First-principles data

Compound; Space group; Case; Method; Remark; Result
Cu3SiTe4; I-42m; neutral Te vacancy, 32-atom cell; DFT (PBEsol); -; DOS within ~0.4 eV of E_F 0.401 states/eV per atom
RbCl3; P-1; S substituting for Cl (site 2 of 3), 1 in 18; r2SCAN meta-GGA; -; "total spin magnetic moment of the cell 1 μ_B; largest atomic spin magnetic moment 0.461 μ_B"
ZrPd2Cu; I4/mmm; (100) surface, 7.9 Å film; HSE06 hybrid DFT; -; calculated band gap 0.00 eV
(100)-oriented In2PtRhBa surface; P4/nmm; d_slab = 9.3 Å; HISS+SOC; -; calculated band gap 0.00 eV
PdNbTaS6; Cm; -; HSE06+D3(BJ); -; V/N 18.1 Å3/atom
Pt4Rh5Ir; P4/mmm; silver at the rhodium position (Ag_Rh) (site 2 of 3), doped with 20% silver; r2SCAN meta-GGA; -; "lattice parameter a 2.741 Å; cell length c 19.65 Å; average distance from the dopant site to its 12 nearest neighbors 2.848 Å; per-atom volume change ΔV/V_0 2.285 %"
In2TeSe; R-3m; phosphorus at the selenium position (P_Se), 1 out of 7; mBEEF; doubtful: it includes the strain energy of another functional's geometry; energy of substitution 0.62 eV
Al4CuCo2Pt; I4/mmm; -; r2SCAN meta-GGA; -; "reflectance R at λ = 589 nm 45.30 %; refractive index n (λ = 589 nm) 3.040; absorption index k at 589 nm 2.431; refractive index n (λ = 193 nm) 1.822; absorption index k at 193 nm 2.133"